Q: What does G0W0 with spin-orbit coupling give for Ag2CdSiTe3S (Cm)?
A: The calculated energy gap is 1.29 eV.

Q: What does r2SCAN meta-GGA give for Y2CTe (P63/mmc)?
A: The density ρ is 5.87 g/cm3, the formation energy with respect to competing phases is -31 meV atom⁻¹, the cohesive energy per atom is 5.62 eV/atom and the density of states at the Fermi level is 0.09 per eV per atom.

Q: What does r²SCAN+rVV10 give for GaSb (P4/nmm)?
A: The compression modulus is 32 GPa.
In experiments on GaSb (zincblende, F-43m), the bulk modulus is 57 GPa.

Q: What does HSE06 hybrid DFT give for LiY(SeO4)2 (I-4)?
A: The calculated direct gap Eg^dir is 5.75 eV.

Q: What does r²SCAN+rVV10 give for InAs (P4/nmm)?
A: The E_f is -0.07 eV/atom.
In the lab, InAs (F-43m) shows a formation enthalpy of -58.6 kJ/mol (298 K).

Q: What does r2SCAN meta-GGA give for the (111) surface of Ti6ZnSn (Pm-3)?
A: The γ_surf is 1.81 J m⁻².

Q: What does r2SCAN meta-GGA give for a (010) slab of Zr2AlGe (P21/m)?
A: The adsorption energy of intact H2 (r²SCAN) is -0.40 eV.

Q: What does r²SCAN (on a learned potential's structures, which DFT didn't relax again where its forces were small, with any size correction from that potential's own relaxations) give for CsB3O5 (P212121) (ion: Cu, by: interstitial, directions: 1)?
A: The Em (Cu_i, lowest-barrier path) is 1.042 eV.

Task: estimate the r2SCAN meta-GGA result for Mg2TeO5 (C2/c).
Answer: STH binding energy 0.807 eV and self-trapped hole level depth 2.09 eV

Q: What does the study of a defect in HSE06 (with r²SCAN+rVV10's lattice and size correction) give for Ta_Bi in BaBi2O4 (C2/m)?
A: The donor level below the CBM (HSE06) is 1.15 eV and the deepest defect transition level measured from the nearer of the VBM and CBM (HSE06) is 1.15 eV.

Task: estimate the RPBE result for a (0001) slab of Pt2Ga3 (P-3m1).
Answer: adsorption energy of CO calculated with the RPBE functional -0.46 eV

Q: What does HSE06 hybrid DFT give for Sr2GaSnN (P21/m)?
A: The calculated direct gap Eg^dir is 0.92 eV and the calculated Eg^SOC is 0.12 eV.

Task: estimate the r2SCAN meta-GGA result for YCo2Ge2 (I4/mmm).
Answer: compression modulus 123 GPa

Task: estimate the GGA-PBEsol result for Nb2BN (Cmcm).
Answer: compression modulus 305 GPa

Q: What does the study of a defect (r²SCAN, against HSE06's band edges, with one trapped carrier's self-interaction removed) give for Zn_Al in CaAl2O4 (P21/c)?
A: The mid-gap defect formation energy in the most favourable chemical-potential limit is 1.00 eV.

Task: estimate the r²SCAN+U result for Ca4MnF10 (R-3m).
Answer: E_f -3.99 eV/atom

Q: What does a search for surface states (r²SCAN) give for Ag3SnAs7 (P21/m)?
A: The calculated extent of unoccupied surface states into the band gap is 0.00 eV, the calculated energy by which filled surface states extend into the bandgap is 0.00 eV and the calculated energy range of the band gap covered by surface states is 0.00 eV.

Q: What does r2SCAN meta-GGA give for La2C (Fd-3m)?
A: The E_f is -0.17 eV/atom.

Task: estimate the r2SCAN meta-GGA result for Al2VO5 (C2/c).
Answer: E_f -3.01 eV/atom

Q: What does r2SCAN meta-GGA give for a (02-1) slab of Mg2Zr5O12 (P1)?
A: The γ_surf is 1.15 J m⁻².

Q: What does r2SCAN meta-GGA give for TiWNi6 (P4/mmm)?
A: The calculated energy gap is 0.00 eV.

Q: What does HSE06 hybrid DFT give for tetragonal As2O5?
A: The calculated direct gap Eg^dir is 3.72 eV, the calculated Eg^SOC is 3.73 eV, the density ρ is 4.45 g/cm3 and the formation energy with respect to competing phases is -130 meV atom⁻¹.
As measured, As2O5 (phase not stated) has a density of 4.32 g/cm³ (amorphous powder).

Q: What does r²SCAN+rVV10 give for the (11-26) surface of Na2Pb3Br8 (R-3m)?
A: The γ_surf is 0.26 J m⁻².

Task: estimate the r2SCAN meta-GGA result for Sc3Bi2S (P-3m1).
Answer: compression modulus 73 GPa

Q: What does r2SCAN meta-GGA give for chalcopyrite CuInSe2?
A: The E_f is -0.56 eV/atom.
Experiment gives it a formation enthalpy of -200 kJ/mol.

Task: estimate the r2SCAN meta-GGA result for La2RuZn (P21/m).
Answer: net spin moment 0.00 μB per atom

Q: What does RPBE give for a (20-1) slab of NbAs2 (C2/m)?
A: The RPBE-calculated oxygen adsorption energy ΔE_O* is 0.42 eV.

Task: estimate the r2SCAN meta-GGA result for a (01-12) slab of NbBe3 (R-3m).
Answer: γ_surf 2.71 J m⁻²

Task: estimate the DD-r²SCANH with spin-orbit coupling result for Rb2PtTe2 (Immm).
Answer: difference between the lowest direct and fundamental band gaps (E_dir − Eg) in DD-r2SCANH 0.52 eV

Q: What does r2SCAN meta-GGA give for Va_Rh[0] in DyRh3Si2 (P6/mmm) (remark: 4f moments left out)?
A: The total magnetic moment difference (cell with one vacancy minus perfect cell) is 0.00 μ_B.

Q: What does PBEsol, at the ground state's structure give for Sr4Al6O12Te (I-43m)?
A: The estimated energy of the trivalent cerium 5d state below the bottom of the conduction band is 0.17 eV.

Task: estimate the r2SCAN meta-GGA result for Nb3V (Fm-3m).
Answer: E_f 0.03 eV/atom